Computed values

At the r²SCAN+rVV10 level, P63/mmc Os(10-11) on Pnma NiSi(011), fit 4 shows an interfacial work of separation of 4.57 J/m2, a shortest film–substrate distance of 2.28 Å and a contact potential difference of 0.699 eV. According to LDA, ZrNi3Be2(0 4 1) [Cmmm, No. 65] (spin-paired calculation) has a specific surface energy of 2.66 J/m2. According to r2SCAN, NaMgZnAlS4 [I-4, No. 82] has an electronic dielectric permittivity ε_el (r2SCAN meta-GGA) of 4.13. According to r²SCAN+rVV10, In3ClF2 [R3, No. 146] has a cell volume per atom of 23.5 Å3/atom. At the r²SCAN+rVV10 level, cubic SrZrO3(100) covered by SrSnO3(010) shows an interfacial work of separation of 3.20 J/m2, a shortest film–substrate distance of 2.02 Å and an interfacial dipole energy of 1.65 eV. According to r²SCAN+rVV10, P-3m1 SnSe2(0001) on P63/mmc BN(0001) has an interfacial work of separation of 0.297 J/m2, a shortest film–substrate distance of 3.42 Å and an interfacial dipole energy of 0.253 eV. At the r2SCAN level, TiV2C [P4/nmm, No. 129] shows a bulk modulus B of 188 GPa. At the r²SCAN+rVV10 level, Tl(0001) on Li2O(111) (antifluorite structure) (remark: this method failed a lab check: a work of adhesion's change between two substrates) shows an interfacial work of separation of 0.360 J/m2, an interfacial work of adhesion (bounded above by 2γ of the metal) of 0.357 J/m2 and a contact angle (CA) of 104 deg.